Compound	Space group	Case	Functional	Calculated bandgap energy [eV]
AgPS	Pnma	+2.4% biaxial strain in the (001) plane, other dimensions held	HSE06	0.8